When NbFe6Ge6 in P6/mmm (NM calculation) is calculated with revPBE, the computed band gap is 0.00 eV.